At the r2SCAN+rVV10 level, the reaction Si2H6(g) → SiH3* + SiH3* (dissociative adsorption; SiH3 goes to the Ga atom and SiH3 to the P atom) at the two atoms of one dimer (bare Ga and bare P) on clean GaP(001)-2×4 with mixed dimers (2.36 nm² supercell) (remark: charges from the smooth valence density) shows a Bader atomic charge on the reacting Ga centre at the saddle point of 0.48 e and a Bader atomic charge on the reacting P centre at the saddle point of -0.94 e.